Crystal & Symmetry & Case & Theory & Remark & Result \\
\hline
Ti3NiN & Cmcm & - & HSE & - & electronic DOS in a window of about ±0.2 eV centered on the Fermi energy 0.406 states/eV per atom \\
AlNbO4 & I-4m2 & started as I-4m2 & r2SCAN+D3(BJ) & without LO-TO splitting & highest Γ-point phonon frequency 714 cm⁻¹ \\
V5Pd & Cmmm & - & SOGGA11 & - & electronic DOS in a window of about ±0.2 eV centered on the Fermi energy 1.087 states/eV per atom \\
IrPtCu2Al4 & P3m1 & - & AM05 & doubtful: it includes the strain energy of another functional's geometry & ΔH$_f$ -0.58 eV/atom \\
orthorhombic SrAgGa & Imm2 & - & SCAN & - & electronic DOS in a window of about ±0.2 eV centered on the Fermi energy 0.487 states/eV per atom \\
tetragonal MgZrN$_2$ & I4$_1$/amd & - & DD-r2SCANH & - & computed VBM–CBM gap 1.77 eV \\
orthorhombic Mg$_2$CdZnTe$_4$ & Amm2 & - & GGA-PBEsol & - & volume 32.1 Å³ per atom \\
rhombohedral CsIF$_6$ & R$\bar{3}$ & - & GGA-PBEsol & without LO-TO splitting & highest Γ-point phonon frequency 557 cm⁻¹ \\
cubic Zr$_4$C$_3$P & Pm$\bar{3}$m & - & HSE & - & electronic DOS in a window of about ±0.4 eV centered on the Fermi energy 0.179 states/eV per atom \\
Ti5Ag3 & P-4m2 & - & EAM (force field) & - & lowest q = 0 optical phonon frequency ν$_{opt}$ (minus sign if imaginary) 63.44 cm⁻¹ \\
monoclinic KNa$_3$H$_2$O$_2$Cl$_2$ & Pm & - & GGA-PBEsol & - & volume 16.4 Å³ per atom \\
cubic WGe & P2$_1$3 & - & LDA & - & electronic DOS in a window of about ±0.2 eV centered on the Fermi energy 0.623 states/eV per atom \\